DFT results

Formula	Space group	Case	Method	Remark	Result	measured
KI	-	slab model of the (001) surface, about 10 Å thick, with cesium in place of the outermost potassium	PBEsol	-	conduction band minimum below the vacuum level 1.01 eV	-
hexagonal LaPd$_5$	P6/mmm	neutral palladium-site vacancy (8-fold site), in the lanthanum-rich limit, using a cell of 36 atoms	PBEsol	-	defect formation enthalpy ΔH$_f$ 0.86 eV	-
Ni4AgCuIn2	Pm	-	PBEsol	-	density of states within about 0.4 eV of the Fermi energy 0.618 states/eV per atom	-
trigonal CSi$_3$(11$\bar{2}$0)	P3m1	8.4 Å thick film	optB88-vdW	doubtful: the gap is so narrow that the bands may be crossed or inverted	calculated minimum direct energy gap 0.536 eV	-
Ga$_6$Te$_3$SeS$_2$	-	atomically thin sheet	PBEsol	doubtful: it includes the strain energy of another functional's geometry	E$_{mix}$ (reference: Ga$_2$TeSe and Ga$_2$TeS sheets of the same type) -1.760 meV/atom	-
TaNbN2	Cmc21	Ti substituting for Ta, 1 in 8	r2SCAN	-	unit-cell edge length a 5.738 angstrom; b 5.883 angstrom; lattice parameter c 5.097 angstrom; average distance from the impurity site to the 6 nearest atoms 2.226 angstrom; change in average atomic volume -0.576 %	-
α-RbAlF$_4$	P4/mbm	zinc dopant on an aluminum site, 1 in every 4 substituted	PBE	-	substitutional energy 7.70 eV	-
OsSe2	-	(001) film, about 9 Å thick, with Te for the outermost Se	HSE06	-	calculated minimum direct energy gap 0.791 eV	-
trigonal ordered Cd$_{0.5}$Zn$_{0.5}$Te(11$\bar{2}$0)	P3m1	6.8 Å thick film	PBE+D4	-	E$_{surf}$ 0.34 J/m^2	-
zinc-blende CdS	-	-	SevenNet-0 (machine-learned potential)	-	modulus of rigidity (Hill average) 10.72 GPa; Young's modulus (Voigt–Reuss–Hill average) 30.05 GPa; c$_{11}$ 57.54 GPa; c$_{12}$ 47.66 GPa; c$_{44}$ 17.87 GPa	CdS (P63mc): Young's modulus 41 GPa (polycrystal, 298 K); CdS (hexagonal, P63mc): shear modulus 15 GPa (polycrystal, 293 K)
monoclinic ZrPtS$_2$Se$_2$	Pm	atomically thin sheet, 1 ML	LDA	doubtful: it includes the strain energy of another functional's geometry	formation energy from the elements -0.85 eV/atom	-
laitakarite (Bi$_4$Se$_3$)	-	neutral selenium-site vacancy (3-fold site), in the selenium-rich limit, using a cell of 28 atoms	LDA	-	defect formation enthalpy ΔH$_f$ 1.88 eV	-
Si3C2Ge	P3m1	-	LDA	-	density of states within about 0.4 eV of the Fermi energy 0.191 states/eV per atom	-
L12-ordered CoPd$_3$(111)	-	6.7 Å thick film	LDA (VWN)	-	magnetization M 0.76 μB/atom	-
cubic VPtSi	F$\bar{4}$3m	-	PBE	-	density of states within about 0.2 eV of the Fermi energy 0.716 states/eV per atom; spin polarization near E$_F$ 98.91 %; maximum spin magnetic moment on a single atom 1.190 μB	-
trigonal ordered In$_{0.5}$Al$_{0.5}$N	P3m1	neutral indium-site vacancy (site 1 of 3), simulation box of 36 atoms	r2SCAN	doubtful	maximum spin magnetic moment on a single atom 0.538 μB	-